compound; case; functional; remark; shortest bond from adsorbate Hf to surface Ir [Å]
CpHf(NMe2)3/Ir(111), bare surface; coverage 0.98 per nm², intact; rev-vdW-DF2; partly dissociated, with a bond stretched by over 18%; 2.62